DFT results

According to SevenNet-l3i5 (machine-learned potential), TiTcPtAl (F-43m) has a shear modulus (Hill average) of 39.91 GPa, a Young's modulus (Hill average) of 112.5 GPa, an elastic constant C11 of 226.3 GPa, an elastic constant C12 of 199.4 GPa, an elastic constant C44 of 79.37 GPa and a Poisson's ratio (Hill average) of 0.410.
According to PBEsol, Sc4TaS2 (Cmcm) has a density of states within about 0.4 eV of the Fermi level of 0.885 states/eV per atom, a shear modulus (Hill average) of 39.62 GPa, a Young's modulus (Hill average) of 103.8 GPa, a highest zone-centre vibration of the computed cell of 370.1 cm⁻¹, a Poisson's ratio (Hill average) of 0.310 and a longitudinal speed of sound in a polycrystal of 5.279 km/s.
At the PBEsol level, a neutral Ag vacancy (site 2 of 2) in LiAg2SbS4 (I-4) (32-atom cell, from the pure elements) shows a formation energy of 1.2 eV.
At the MVS level, tetragonal Zr4CuP (P4/mcc, No. 124) shows a density of states within about 0.4 eV of the Fermi level of 0.833 states/eV per atom.
According to LDA, tetragonal Sr3BeN2O (P4/mmm, No. 123) (remark: doubtful: it includes the strain energy of another functional's geometry) has a formation energy of -1.7 eV/atom.
At the PBEsol level, neutral interstitial rhodium in trigonal KNiRhCl6 (P312, No. 149) (27 atoms per supercell, pure elements as reference) shows a formation energy of 2.5 eV.
According to LDA, tetragonal ordered BiSb2O4Br0.5Cl0.5 (I4/mmm, No. 139) has a volume of 16 Å³/atom.
At the r2SCAN level, the (010) surface of MoPd5 (Cmmm) (17.4 Å film) shows a mean distance to the nearest neighbour of 2.697 Å, a distance between the film's outermost nuclei of 15.35 Å and a shortest distance between two atoms of 2.682 Å.
At the r²SCAN+SOC level, ruthenium-site tungsten in CsCl-type TiRu (1/16 substitution) shows a density of states within about 0.4 eV of the Fermi level of 0.307 states/eV per atom.
At the r²SCAN+D3(BJ) level, a neutral rhodium vacancy (site 1 of 4) in tetragonal Ru2Rh9Pt (P4/mmm, No. 123) (simulation box of 48 atoms) shows a density of states within about 0.4 eV of the Fermi level of 1.192 states/eV per atom.
At the GAM level, the (0 1 0) facet of monoclinic NaPSe3 (C2/m, No. 12) (11.5 Å thick film) shows a calculated band gap of 1.3 eV.
At the HISS level, the (1 1 0) facet of cubic NbFe2In (Fm-3m, No. 225) (6.4 Å thick film) shows a net magnetic moment of 1.2 μB/atom.
At the r²SCAN+SOC level, indium-site aluminum (next to 6 Au and 4 Cu) in tetragonal Au3CuIn2 (P4mm, No. 99) (1/8 substitution) shows a density of states within about 0.4 eV of the Fermi level of 0.322 states/eV per atom.
At the HISS level, the (1 0 0) facet of tetragonal ScAlGe (P4/nmm, No. 129) (15.4 Å thick film) shows a calculated band gap of 0.0 eV.
According to r2SCAN, the (1 0 0) facet of tetragonal Sr2CuGaO3S (P4/nmm, No. 129) (7.7 Å thick film) has an electron affinity of 3.0 eV.
According to r2SCAN, orthorhombic Mg2GaBiN4 (Pmc2_1, No. 26) has a shear modulus (Hill average) of 63.83 GPa, a Young's modulus (Hill average) of 164.4 GPa, a Poisson's ratio (Hill average) of 0.288, a longitudinal speed of sound in a polycrystal of 6.044 km/s, a transverse speed of sound in a polycrystal of 3.297 km/s and an elastic Debye temperature of 459.2 K.
According to r2SCAN, a neutral O vacancy (next to 3 Sc and 1 Zn) in Sc4CdZnO8 (F-43m) (28-atom cell, from the pure elements) has a formation energy of 6.0 eV.
According to PBEsol, a neutral H interstitial in ZrFe (Pm-3m) (32-atom cell) (remark: doubtful) has a net spin moment of the cell of 0.469 μB.
According to HSE06+D3(BJ), a neutral Ti-on-Hf antisite in HfTiS2Se2 (C2/m) (36-atom cell, from the pure elements) (remark: doubtful: it includes the strain energy of another functional's geometry) has a formation energy of 1.0 eV.
According to r2SCAN, the (1 1 0) facet of tetragonal Rh4Pt (I4/m, No. 87) (8.5 Å thick film) has a surface energy of 2.7 J/m2.
At the LDA level, Sb substituting for Sn in HgSnAs2 (I-42d) (1 in 8) (remark: doubtful: it includes the strain energy of another functional's geometry) shows a substitution energy of 0.9 eV.
According to LDA, a neutral oxygen vacancy (next to 1 Sb) in monoclinic USb2O6 (C2/m, No. 12) (36 atoms per supercell, pure elements as reference) (remark: doubtful: it includes the strain energy of another functional's geometry) has a formation energy of 4.1 eV.
At the PBEsol level, the (0 1 0) facet of double perovskite La2ZnRhO6 (5.7 Å thick film) shows a density of states within about 0.2 eV of the Fermi level of 0.506 states/eV per atom, a spin polarisation near the Fermi level of -79.29 % and a largest spin moment on one atom of 0.445 μB.
According to PBEsol, a neutral nitrogen vacancy (next to 4 Mo and 2 Ti) in tetragonal Ti2Mo2N3 (I4/mmm, No. 139) (35 atoms per supercell, pure elements as reference) has a formation energy of 2.6 eV.